* Zr3VC4 [Cmmm]: PBEsol+DMFT theoretical band gap 0.00 eV